DFT results

c-CH(SiI3)CHCHCHCH on NiSi(111) with mixed Ni/Si termination by rev-vdW-DF2 → adsorption zero-point energy difference, adsorbed minus free state 0.02 eV, sum of net atomic Bader charges over the adsorbate -1.23 e, adsorbate-induced work function change, one adsorbate per 1.16 nm² -0.31 eV, highest harmonic wavenumber of the adsorbate 3116 cm-1
single gas-phase pair of neutral Ga and As atoms, for the lowest state found, signed by the polarity of the arsenic end by scalar-relativistic r2SCAN → electric dipole moment μ(r = 0.6 Å) 0.47 D, electric dipole moment μ(r = 0.7 Å) 0.12 D, electric dipole moment μ(r = 0.8 Å) 0.57 D, electric dipole moment μ(r = 0.9 Å) 0.21 D, electric dipole moment μ(r = 1 Å) -0.13 D, electric dipole moment μ(r = 1.1 Å) -0.47 D
SrCo2Al9 (P6/mmm), geometry optimized at the r²SCAN level by HSE06 + Boltzmann transport with a constant mean free path (remark: not checked against measurements) → transverse orbital magnetoresistance Δρ/ρ at Bλ = 100 T nm (averaged over three axes) 0.79 %, transverse orbital magnetoresistance Δρ/ρ at Bλ = 1000 T nm (averaged over three axes) 23 %, three-axis-averaged longitudinal orbital magnetoresistance at Bλ = 100 T·nm 0.27 %, three-axis-averaged longitudinal orbital magnetoresistance at Bλ = 1000 T·nm 7.2 %
Si-terminated HfSi(210) (unit cell with b < c < a) with an adsorbed layer of CH3O, A = 1.07 nm² by rev-vdW-DF2 (remark: the surface itself rearranges; may be far too high, as forms that rebuild the surface were set aside) → Φ(θ = 15.0 nm⁻²) 2.31 eV, adsorbate Bader charge, averaged over the adlayer, at 15.0 adsorbates/nm² -0.80 e
homogeneous gas-phase protolytic reaction between InCl3 and HI producing InCl2I and HCl by PW6B95-D3(BJ)//ωB97X-D3(BJ) → enthalpy of reaction at 298 K -32.5 kJ/mol
HfN (Fm-3m), W migration by the vacancy mechanism, on Hf's site, paired with a vacancy of Hf by optB86b-vdW on r2SCAN geometries (remark: not checked against measurements; activation energies built on it missed their lab check) → barrier to long-range 3D migration 4.32 eV, energy of the highest solute–vacancy exchange transition state above the lowest-energy solute–vacancy pair 4.32 eV
rock salt Al0.67Sc0.33N with In on 2.08% of the cation sites, stress-free, one quasi-random Al31Sc16InN48 cell by HSE06 on r2SCAN+rVV10 geometries (remark: not checked against measurements) → ΔEv relative to wurtzite (anion alignment) 1.11 eV, conduction band minimum relative to that of the wurtzite phase, anion-aligned -0.92 eV
wurtzite Al0.75Sc0.25N doped with 8.33% B on the cation sites, (0001) monodomain film, in-plane biaxial strain +1%, a single quasi-random Al32Sc12B4N48 configuration by DFT (LDA) (remark: the same calculation in r2SCAN+rVV10 missed its lab check) → effective d33 of a film clamped by its substrate, along the film normal 14.50 pm/V
melt-quenched amorphous InGaZnO4 (quench rate 3 K/ps), O atom (neighbours Ga at 1.86 Å (which has 3 O), Zn at 1.93 Å (4 O), In at 2.15 Å (5 O); 2.1 Å from the defect) at an O vacancy (charge 0; the missing O was bonded to 3 Ga; nearest metals Ga at 1.7 Å, Ga at 1.9 Å, Ga at 2.4 Å, Ga at 2.8 Å and Zn at 3.3 Å) by r2SCAN ΔSCF (remark: not checked against measurements; a learned potential made the glass) → O 1s XPS binding energy shift vs. the mean over O atoms in the defect-free film -0.40 eV
gas-phase dissociative electron attachment e⁻ + WF5(NHMe) → WF4(NHMe) + F⁻ by PBE0-D3(BJ)//ωB97X-D3(BJ) (remark: not checked against measurements) → thermochemical threshold at 0 K 1.12 eV
amorphous multicomponent oxide with In, Ga and Zn cations in a mole ratio of 2:1:3, O atom (bonded to 1 In and 3 Zn; 2.74 Å from the defect) at an O vacancy (charge +2; the missing O was bonded to 2 In and 2 Zn; nearest metals Zn at 2.5 Å, Zn at 2.5 Å, In at 2.5 Å, In at 3.0 Å and Zn at 3.1 Å) by DFT (r2SCAN) (remark: such values missed their lab check; a learned potential made the glass) → nuclear quadrupole coupling constant C_Q of ¹⁷O -2.89 MHz, asymmetry parameter η of the electric field gradient tensor 0.31
gaseous BH2(CO), name: carbonyldihydridoboron by CCSD(T)//ωB97X-D3(BJ) (remark: not checked against measurements) → vertical ionization energy 8.76 eV, adiabatic ionisation potential (AIP) 8.45 eV, vertical electron affinity EA_v 1.02 eV, electron affinity E(optimized neutral) − E(optimized anion) 1.19 eV, anion vertical electron detachment energy (VEDE) 1.28 eV
O in place of one Ni atom 0.2 Å below the Al/Ni-terminated NiAl(110) surface, O relaxes off the site by rev-vdW-DF2 (remark: metastable, as the impurity lies lower away from the site) → perpendicular height of oxygen measured from the outermost atoms of the clean surface 0.07 Å, displacement Δr of O from its nominal lattice site 1.29 Å, nearest-neighbor O–Al distance 1.93 Å, nearest-neighbor O–Ni distance 1.98 Å, QTAIM charge of O -1.59 e, maximum relaxation distance of any host atom 0.35 Å
wurtzite GaN (P63mc), Ga on N's site, charge +2, spin 1, about C3v symmetry, nucleus: N with 4 Ga at 1.92 to 1.96 Å, 3.3 Å from the atom with the most spin, mean of 3 alike by r2SCAN on HSE06 geometries (remark: in a test radical the isotropic part was over 25% off the all-electron value) → isotropic ¹⁴N hfcc 4.05 MHz, axial part b of the ¹⁴N hyperfine interaction (A∥ = a_iso + 2b) 1.10 MHz
gas-phase oxidative addition Ru(C2H5)Cp(CO) + Si2H6 → Ru(C2H5)(SiH3)2Cp(CO) by PW6B95-D3(BJ)//ωB97X-D3(BJ) (remark: the same calculation in ωB97M-V missed its lab check on activation energies) → enthalpic barrier at 298 K from infinitely separated reactants along the singlet reaction path 38.9 kJ/mol
bare monoclinic WO3(001) substrate, ordered monolayer of the carboxylic acid C13H26O2 (R-COOH → RCOO* + H*, R = dodecyl, H* on a surface anion), surface density 1.84 molecules per nm², 1 in each cell by rev-vdW-DF2 (remark: this kind of calculation missed its lab check; protons moved, so the layer isn't quite the equation's product) → monolayer height, measured from the uncoated surface's highest atom to the molecules' highest atom with H omitted 5.9 Å
bare, unpassivated (100) TiN, surface N atom (bonded to 5 Ti, and to Mo of the adsorbate; level with the adsorbate-free surface's top heavy atom) beside the adsorbed product of the step MoCl5 → MoCl4* + Cl*, adsorption density 0.86 nm⁻² by r2SCAN ΔSCF on r2SCAN+rVV10 geometries (remark: its lab check passed, but had no case like this; the product may have lower forms) → N 1s core-level binding energy relative to EF (calibrated against one experimental peak) 397.73 eV, XPS chemical shift of N 1s from the substrate component 0.51 eV, N 1s initial-state shift vs. the substrate line 0.58 eV, final-state contribution to the N 1s core-level shift relative to the substrate peak -0.07 eV
Pt2Al3 (P-3m1), jump of one matrix platinum atom into an adjacent vacant platinum site, d = 4.23 Å, Δ(x, y, z) = (0.33, 0.67, 0.67) in fractional coordinates by RPBE + a wind-force scattering model (remark: the same calculation in r2SCAN missed its lab check; its sign is often wrong in transition metals; the jump passes through an intermediate minimum) → electron-wind coefficient K = Z*_wind ρ for current along the jump (negative for a push along the electron flow) -328 micro-ohm cm
gas-phase ion-pair formation e⁻ + GeMe3 → GeMe2⁺ + CH3⁻ + e⁻ by CCSD(T)//ωB97X-D3(BJ) (remark: not checked against measurements) → thermochemical threshold at 0 K 9.96 eV
formation of CH3C(O)CHC(CH2)O* + OH* from acac* + O* on the Rh(211) facet, acac: acetylacetonate by rev-vdW-DF2 (remark: not checked against measurements) → ΔrE for separately adsorbed species -0.33 eV
GaAs (F-43m), silicon on a gallium site at a coherent twin boundary (CTB) on (111), rotational twin, defect charge q = +1 by PBEsol on rescaled r2SCAN geometries (VASP) (remark: not checked against measurements; uncertain by about 0.005 eV from the potential step across the fault) → dopant segregation energy at the site closest to the fault plane, taken from the side of the polar fault with the lower dopant energy, negative values meaning segregation is favored 0.001 eV, dopant segregation energy at the most favorable site near the fault, taken from the side of the polar fault with the lower dopant energy, negative values meaning segregation is favored -0.019 eV
a-GaZnO (Ga:Zn = 1:5), O atom (bonded to 1 Ga and 2 Zn; 2.90 Å from the defect) (the higher in coupling of 2 such) at an O vacancy holding one H (charge -1; as H on metal; the missing O was bonded to 1 Ga and 2 Zn; nearest metals Zn at 1.8 Å, Zn at 2.1 Å, Zn at 2.7 Å, Zn at 2.7 Å and Ga at 2.9 Å) by DFT (r2SCAN) (remark: such values missed their lab check; a learned potential made the glass; metals trap two of the electrons, and in HSE06 such forms are almost never as stable as charge +1; the sign means little, as η is near 1) → nuclear quadrupole coupling constant C_Q of ¹⁷O 4.55 MHz, asymmetry parameter η of the electric field gradient tensor 0.95
gas-phase dissociation V(iPr)Cl3 → VCl3 + iPr by B2GP-PLYP-D3(BJ)//ωB97X-D3(BJ) (remark: not checked against measurements; spin-contaminated) → D_0 1.54 eV
gas-phase ligand exchange Rh(acac)(cod) + Si2H6 → RhH(cod) + CH3C(O)CHC(CH3)OSiH2SiH3, acac: acetylacetonate, cod: 1,5-cyclooctadiene by transition-state theory with Eckart tunneling on ωB97M-V//ωB97X-D3(BJ) (remark: not checked against measurements) → log10 of the reaction efficiency k/k_coll at 100 °C in the high-pressure limit -18.1, log10 of the reaction efficiency k/k_coll at 200 °C in the high-pressure limit -14.4, log10 of the reaction efficiency k/k_coll at 300 °C in the high-pressure limit -12.8, log10 of the reaction efficiency k/k_coll at 400 °C in the high-pressure limit -11.7
polar dissociation of an isolated Co(CO)2(NO)(N2) molecule to Co(CO)(NO)(N2)⁻ and CO⁺ by electron impact by ωB97M-V//ωB97X-D3(BJ) (remark: not checked against measurements; the double hybrid and the other functionals disagree; spin-contaminated) → thermochemical threshold at 0 K 14.17 eV
amorphous multicomponent oxide with In, Ga and Zn cations in a mole ratio of 5:1:3, In atom (bonded to 5 O at 2.09 to 2.19 Å), pristine, quenched model 3 by LAK on r2SCAN geometries (remark: such values missed their lab check, which had only other elements; a learned potential made the glass; the sign means little, as η is near 1) → ¹¹⁵In quadrupolar coupling constant C_Q 229 MHz
the reaction CH3C(C)CCCH3* → 2 CH3CC* on Ru(10-11) by optB88-vdW//rev-vdW-DF2 (remark: not checked against measurements) → ΔrE for separately adsorbed species -0.37 eV
dissociative attachment process e + SiClI2 → Cl + SiI2⁻ in the gas phase by r2SCAN-D4//ωB97X-D3(BJ) (remark: not checked against measurements) → thermochemical threshold at 0 K 1.29 eV
Pb-doped tetragonal (P42/nmc) HfO2 with Pb on 9.38% of cation sites and compensating vacancies on 4.69% of O sites, cell and ions relaxed to zero stress, single Hf29Pb3O61 SQS cell by DFT (r2SCAN) (remark: not checked against measurements; the tetragonal cell is distorted, and is tetragonal only on average) → direction-averaged optical permittivity 4.87
β-Si3N4 (P6_3/m), H_i–C_Si, charge +1, C1 symmetry, atom: the defect's C, with 3 N as neighbours by DFT (r2SCAN) → Einstein wavenumber ν̃_E in the stiffest direction with the remaining atoms held fixed 1098 cm-1, Einstein wavenumber along the intermediate principal axis (all other atoms fixed) 1016 cm-1, single-atom vibrational frequency in the softest direction with all other atoms frozen 665 cm-1
Co (Fm-3m), interstitial C (C_i) diffusion, FM by RPBE + harmonic transition-state theory (remark: this method missed its lab check on diffusivities) → log10 of the diffusion coefficient in m²/s at 100 °C -29.6, log10 of the diffusion coefficient in m²/s at 400 °C -18.9, log10 of the diffusion coefficient in m²/s at 800 °C -13.9, diffusion activation energy Q (from the slope of the Arrhenius plot at 400 °C) 1.78 eV, log₁₀[D₀/(m² s⁻¹)] at 400 °C -5.5
polar orthorhombic (Pca21) HfO2 with Cd on 3.12% of the cation sites and compensating vacancies on 1.56% of the O sites, cell and ions relaxed to zero stress, single Hf31CdO63 SQS cell by hybrid DFT (HSE06) (remark: not checked against measurements) → direction-averaged optical permittivity 4.39